First-principles data

[LDA] W-doped polar orthorhombic (Pca2_1) HfO2 with W on 6.25% of the cation sites and compensating vacancies on 3.12% of the cation sites, fully relaxed Hf29W2O64 supercell, one special quasi-random structure (remark: not checked against measurements): mean optical permittivity = 5.31
[a mean-field microkinetic model on r²SCAN+rVV10//rev-vdW-DF2 (worse than guessing on published processes)] thermal ALD of IrSi on Si-terminated IrSi(011) (axes b < a < c) from IrH(PF3)4, then SiH4, doses: 10 Pa for 2 s then 100 Pa for 10 s, with 5 s purges (remark: this model missed its lab check; growth from the precursor alone may be false; saturation is unsure, as dense layers rebuild the surface; no growth of IrSi, with solid SiP favoured; that may be false, as this functional puts deposition too far uphill): net Ir growth per cycle (300 °C) = 0.00 atoms/nm², net Si growth per cycle (300 °C) = 0.00 atoms/nm²
[DD-r²SCAN] monoclinic HfZrO4 (Pc, monoclinic), F-on-O substitution neighboring a F-on-O substitution, ordered alloy, lowest-energy configuration for each charge state (remark: the pair may not be bound; not checked against measurements): lowest principal value of the elastic dipole (positive if it expands the crystal) (charge +2, Fermi level at the valence band top) = -3.7 eV, middle principal value of the elastic dipole (positive if it expands the crystal) (charge +2, Fermi level at the valence band top) = 3.2 eV, highest principal value of the elastic dipole (positive if it expands the crystal) (charge +2, Fermi level at the valence band top) = 5.0 eV
[ωB97M-V without VV10//ωB97X-D3(BJ)] gaseous SiMe3(NMe2), name: (dimethylamino)trimethylsilane (DMATMS) (remark: not checked against measurements): mean static electronic polarizability = 14.6 Å³
[optB88-vdW//r²SCAN+rVV10] bare molybdenum(110), reaction MoOF4 → MoF4* + O* at a full inhibitor layer of aniline (bound by aniline → C6H6N* + ½ H2; 2.6 per nm²), 1.54 nm² surface unit cell (remark: not checked against measurements; an unconfirmed saddle; its electronic state is in doubt; the adsorbed precursor is ionized, so this holds only at about one per cell): activation barrier (from the adsorbed state) = 1.24 eV
[r²SCAN] Cl substituting for Al at the Σ9 (221)[1-10] symmetric tilt grain boundary in CsCl-type NiAl, Al-site substitution, d = 2.2 Å from the GB plane, GB area per solute 0.74 nm² (remark: not checked against measurements): segregation energy from a substitutional site in bulk NiAl (negative if bound) = -0.95 eV
[RPBE//rev-vdW-DF2] the reaction SiH2I2* → SiHI2* + H* on Co/Si-terminated CoSi(100) (remark: an adsorbate has partly split; it probably has a faster way to split; an earlier saddle may be higher): activation barrier from the adsorbed reactant = 0.61 eV
[r²SCAN] InGaZnO4 (space group R3m) doped with 1.4×10²¹ cm⁻³ W on 11.1% of the Ga sites, crystal with Ga and Zn in separate layers, periodic array of neutral dopants, at the undoped r2SCAN lattice, site symmetry m (remark: not checked against measurements; the cell's shape limits the site symmetry; another form is close in energy, and other methods may prefer it): mean nearest-neighbor distance of W = 1.981 Å, shortest nearest-neighbor distance of W = 1.923 Å, longest nearest-neighbor distance of W = 2.078 Å, displacement of W from the lattice site = 0.01 Å, mean nearest-neighbor distance of the replaced atom in the undoped host = 1.932 Å
[r²SCAN+rVV10] bare copper(111), full inhibitor layer of (diethylamino)trimethylsilane (bound by SiMe3(NEt2) → SiC7H18N* + ½ H2), 1.48 nm² supercell, coverage of 1.3 molecules/nm² (remark: the full layer is unfavourable at 200 °C and 100 Pa; this layer may not form): mean length of the C-Cu bonds to the surface = 2.19 Å, mean Bader charge of a molecule's largest adsorbed fragment = 0.23 e, change in the cell's dipole moment from the uninhibited surface (positive if its positive end points outward) = 1.61 e Å
[r²SCAN+rVV10] a-InGaZnO4 (6.9 OH/nm²), C atom (bonded to 3 H and O) of intact adsorbed MeOH, at a coverage of 0.86/nm² (remark: one small patch, and a learned potential made the glass; the surface is metastable, as it has a lower form; at best metastable, as a reacted form is lower): bond length C-H = 1.09 Å, bond length C-O = 1.43 Å, height above the adsorbate-free surface's top heavy atom = 0.4 Å
[r²SCAN-D4//ωB97X-D3(BJ)] gaseous n-C3F7OCH3, name: heptafluoropropyl methyl ether (remark: this method's mean absolute error is over its lab check's limit): vertical ionization energy = 11.48 eV
[ωB97M-V/C-PCM//B3LYP-D4] the aqueous cleavage of the Ga-O bond of Ga(OH)2(H2O)-OSi(OH)3 (a cluster model of a silicate of Ga) by HF with H3O⁺, 3 further explicit waters, etchant at 1 mol/L, its parts already together, a path on which the metal first binds the new group (remark: this method missed its lab check; includes the metal's uptake of water; the metal may hold too few waters; forms with a further bridge, which can be much lower, were left out): Gibbs energy of the product complex relative to the separated reactants (25 °C) = -35.3 kJ/mol
[ωB97M-V/SMD//B3LYP-D4] sixth transition state in the aqueous cleavage of the Si-N bond of Si(NH2)F2-NHSiH3 (a cluster model of silicon nitride) by water (helped by H3PO4), 3 further explicit waters, etchant at 1 mol/L, associative path; at this point: Si-O forms: Si-N Wiberg bond order (bond to the leaving group) = 0.51, intrinsic atomic orbital charge on the central Si = 1.93 e, intrinsic atomic orbital charge on the leaving N = -0.94 e, Si-O Wiberg bond order (forming bond) = 0.08
[DD-PBE0 on HSE06 geometries] 4H-SiC, Fe-on-Si substitution, 4H polytype, charge 0, spin 2, on the hexagonal site of Si, about Cs symmetry, nucleus: Si with 4 C at 1.88 to 1.90 Å, 3.07 Å from the atom with the most spin, mean of 2 alike: net spin on the atom (in its Voronoi cell) = 0.008 electrons
[rev-vdW-DF2] atomic I adsorbed on Si-terminated C54-TiSi2(111): shortest bond from adsorbate I to surface Si = 2.68 Å, shortest bond from adsorbate I to surface Ti = 3.03 Å
[PBEsol on HSE06 geometries] diamond cubic Si (Fd-3m, cubic), substitutional Ge neighboring a vacancy, charge -1, spin 3/2, about C3v symmetry, nucleus: Si with 4 Si at 2.36 to 2.37 Å, 6.54 Å from the atom with the most spin, mean of 3 alike (remark: the ground state is unsure; the isotropic part lacks core polarization): isotropic ²⁹Si hyperfine coupling a = -4.74 MHz, axial ²⁹Si hyperfine coupling b (A∥ = a + 2b) = -1.16 MHz
[HSE06 on r²SCAN+rVV10 geometries] complex of Mg-for-Al and Hf-for-Al substitutions at a (11-20)-plane 180° domain wall in the wurtzite phase of AlN, IDB in the armchair configuration, complex in the 0 charge state occupying (0.333, 0.667, 0) and (-0.667, -0.333, 0) of the nonpolar parent structure, one every 107 Å² of wall, wall moves with no bowing or kinks allowed (remark: not checked against measurements): highest overall climb for the wall to pass the defect (easier direction) = 2.102 eV, highest overall climb for the wall to pass the defect (harder direction) = 2.102 eV, barrier for the same area of wall without the defect = 2.017 eV
[CCSD(T)//ωB97X-D3(BJ)] ReO3Br → ReO3 + Br (gas phase) (remark: not checked against measurements; some of this molecule's thresholds have a large triples correction): bond dissociation energy at 0 K = 3.56 eV
[r²SCAN + a Boltzmann size-effect model] D022 Al3V, (101)-oriented D0_22 single crystal, current in the (101) plane at 90° to [010], completely diffuse boundary scattering at the surfaces (remark: not checked against measurements; its bulk resistivity comes from a calculation that missed its lab check): square-wire resistivity at 295 K (5 nm wide) = 183 μΩ cm, square-wire resistivity at 295 K (10 nm wide) = 114 μΩ cm, square-wire resistivity at 295 K (20 nm wide) = 75.4 μΩ cm
[transition-state theory on rev-vdW-DF2//r²SCAN+rVV10] TiN(111), with a full layer of NH in the places of the next N, reaction N-H* + Hf(NMe2)4 → N-Hf(NMe2)3* + HNMe2 (Hf(NMe2)4 = tetrakis(dimethylamido)hafnium), 0.93 nm² cell, gas at 10 Pa (remark: this method missed its lab check on sticking probabilities; crowded by its periodic images): Arrhenius activation energy of the reaction from the adsorbed state (250 °C) = 0.72 eV, log10 of the rate constant of the reaction from the adsorbed state in s⁻¹ (250 °C) = 3.8, log10 of the reaction probability per collision (250 °C) = -10.1
[r²SCAN ΔSCF on r²SCAN+rVV10 geometries] β-Si3N4(0001) with 6.0 NH2 and 6.0 NH per nm², F atom (in F4H2MoN; bonded to Mo) of the adsorbed product of the step N-MoF5* + NH3 → N-MoF4(NH2)* + HF (earlier: MoF6 binds at N-H and loses F as HF), coverage 0.67 per nm² (remark: its lab check passed, but had no case like this; the product may have lower forms; less sure, as electrons probably drifted into a level that the hole pulls down): core-level F 1s binding energy (from the vacuum level of the adsorbate-free surface, calibrated to one measured line) = 686.94 eV
[transition-state theory on rev-vdW-DF2//r²SCAN+rVV10] a-SiO2 (4.1 OH/nm²), reaction O-H* + Hf(NMe2)4 → O-Hf(NMe2)3* + HNMe2 (Hf(NMe2)4 = tetrakis(dimethylamido)hafnium) at a full inhibitor layer of 1,2,4-triazole (bound by triazole + OH* → C2H2N3* + H2O; 3.4 per nm²), less one molecule per cell,, 10 Pa gas pressure, 1.45 nm² cell (remark: not checked against measurements; from a constrained structure, not a true saddle; one patch of a glass that a learned potential made; the slab has a lower form; with estimated vibrations): log10 of the reverse rate constant in s⁻¹ (250 °C) = 12.1, log10 of the reaction probability per collision (250 °C) = 0.0
[PBEsol on rescaled r²SCAN geometries] rhombohedral Al2O3 (R-3c, rhombohedral), (10-11) cleavage, corundum structure, cleaved between layers 0.44 Å apart, both surfaces O-terminated (remark: not checked against measurements): relaxed work of separation (both faces together, in the 1×1 cell) = 4.72 J/m², rigid work of separation (both faces together, unrelaxed) = 7.10 J/m², peak traction (in rigid separation, estimated at r2SCAN's peak opening) = 50.6 GPa
[a collision-limit estimate on ωB97M(2)//PBE0-D3(BJ)] gas-phase reaction AlEtCl2 → AlCl2 + Et (remark: not checked against measurements): log10 of an upper bound on the high-pressure rate constant in s⁻¹ (200 °C) = -17.2, log10 of an upper bound on the high-pressure rate constant in s⁻¹ (300 °C) = -10.8, log10 of an upper bound on the high-pressure rate constant in s⁻¹ (400 °C) = -6.4
[r²SCAN ΔSCF on r²SCAN+rVV10 geometries] amino-functionalized (001) facet of monoclinic-phase HfO2, carrying 3.8 NH2 bridges and 3.8 OH bridges per nm², N atom (in C6H18HfN3; bonded to 2 C and Hf, and to Hf of the surface) of the adsorbed product of the step N-H* + Hf(NMe2)4 → N-Hf(NMe2)3* + HNMe2, at a coverage of 0.95/nm² (remark: not checked against measurements; the surface is metastable, as it has a lower form; the product may have lower forms): core-level N 1s binding-energy shift (relative to N bonded to 2 C and Hf in gaseous Hf(NMe2)4) = -0.74 eV, initial-state part of the N 1s shift (relative to N bonded to 2 C and Hf in gaseous Hf(NMe2)4) = 0.34 eV, final-state (screening) part of the N 1s shift (relative to N bonded to 2 C and Hf in gaseous Hf(NMe2)4) = -1.08 eV
[RPBE + harmonic transition-state theory on rescaled r²SCAN geometries and vibrations] Ti (P63/mmc), N migration by the interstitial mechanism, in the fastest direction, along [001], under 1 bar of N2, as if the solution stayed dilute and no compound formed (remark: the same calculation in r2SCAN missed its lab check on diffusivities; beyond the dilute limit, so only a formal value): log10 of the permeability in atoms/(m s) (100 °C) = 33.3, log10 of the permeability in atoms/(m s) (400 °C) = 26.6, log10 of the permeability in atoms/(m s) (800 °C) = 23.6
[PBEsol on r²SCAN geometries] interstitial Na in amorphous Ta2O5, net charge +1, mean of the cells (remark: not checked against measurements; a learned potential made the glass): barrier to migrate 10 Å from its lowest site = 1.43 eV
[HSE06 on r²SCAN geometries] amorphous oxide with a metal composition of In:Ga:Zn = 1:2:1, O atom (bonded to 3 Ga; 3.49 Å from the defect) at an O vacancy (charge +2; the missing O was bonded to 3 Ga; nearest metals Ga at 2.5 Å, Ga at 2.6 Å, Ga at 2.8 Å, Zn at 3.5 Å and Ga at 3.6 Å) (remark: such values missed their lab check; a learned potential made the glass; includes a lasting rearrangement of the glass): quadrupole coupling C_Q of ¹⁷O = 5.79 MHz
[r²SCAN+rVV10] a rearranged form of hydroxylated hexagonal La2O3(0001), with OH, after replacing 0.8 OH per nm² by F, 1.20 nm² cell: highest occupied level of the slab's upper half (relative to vacuum) = -4.69 eV, lowest unoccupied level of the slab's upper half (relative to vacuum) = -0.76 eV
[r²SCAN+rVV10] polar orthorhombic (Pca21) Hf0.5Zr0.5O2 with Al on 6.25% of the cation sites and compensating vacancies on 1.56% of the O sites, clamped to the polar phase's (001) plane at -2% biaxial strain, in its own lowest orientation, one quasi-random Hf15Zr15Al2O63 cell: effective coordination number of O = 3.3, mean bond length of O = 2.112 Å
[HSE06 ΔSCF on r²SCAN geometries] amorphous oxide with a metal composition of In:Ga:Zn = 2:1:2, O atom (of a hydroxyl; neighbours In at 2.08 Å (which has 4 O), In at 2.15 Å (6 O); H at 0.985 Å; 0.98 Å from the defect) at interstitial H (charge +1; as a hydroxyl; nearest metals Ga at 2.4 Å, In at 2.4 Å, In at 2.7 Å, Zn at 2.8 Å and Zn at 3.0 Å) (remark: a learned potential made the glass; without the cell's charged background, about 0.2 eV higher per unit of positive charge): core-level O 1s binding-energy shift (relative to its element's mean in the defect-free film) = 1.12 eV
[r²SCAN+rVV10] phosphosilicate glass with one P to eight Si (modelled as Si32P4O74), reaction Si-O + H2 → Si-H + H-O of one molecule with one Si-O bond, at one 1.63 Å bond picked for a low product, with the attacked Si bonded to 4 O, and the leaving O to 2 Si at an angle of 156° to the bond (remark: this method missed its lab check on reaction energies; the glass is a bond-switching model): free energy of reaction (each gas at 1 bar, 25 °C) = 1.05 eV, free energy of reaction (each gas at 1 bar, 400 °C) = 1.52 eV, free energy of reaction (each gas at 1 bar, 900 °C) = 2.15 eV